BaCu3O4 (space group Cmmm, No. 65) by DFT-r2SCAN => largest atomic moment 0.57 μB, magnetisation 0.00 T